DFT results

Crystal & Space group & Theory & Result \\
\hline
SrIn2P2 & P21/m & r2SCAN+rVV10 & ⟨q_Bader⟩(Sr) 1.47 e; ⟨q_Bader⟩(In) 0.60 e; ⟨q_Bader⟩(P) -1.34 e \\
monoclinic Be₂AgNaF₆ & C2/c, no. 15 & hybrid DFT (HSE06) & calculated bandgap 5.32 eV \\
monoclinic HfRbCsSe₃ & C2/c, no. 15 & r2SCAN+rVV10 & centre of gravity of the occupied Se 4p states with respect to the top of the valence band -1.75 eV \\
monoclinic Au₄Sr & C2/m, no. 12 & DFT (r2SCAN) & EFG tensor eigenvalue Vzz for Sr 5.18 ×10²¹ V/m²; EFG asymmetry parameter η at the Sr site 0.82; size of the Sr NMR quadrupolar coupling CQ 38.2 MHz; highest-frequency Sr NQR line 6.00 MHz \\
tetragonal Ir₄MgY₂Ge₃ & P4̄m2, no. 115 & DFT (r2SCAN) & density of states at the Fermi level with spin-orbit coupling 0.51 per eV per atom \\
triclinic C₂₄H₃₄Cl₄N₂O₄Ti & P1̄, no. 2 & r2SCAN+rVV10 & CBM effective mass 5.90 mₑ \\
monoclinic C₇H₇ClCuN & P2₁/c, no. 14 & r2SCAN+rVV10 & E_hull 216 meV/atom; cohesive energy 4.83 eV/atom; ρ 1.87 g/cc \\
rhombohedral Sc₂N & R3̄m, no. 166 & DFT (r2SCAN) & C11 251 GPa; C12 66.5 GPa; C13 31.9 GPa; C33 201 GPa; C44 29.0 GPa; C14 -18.3 GPa \\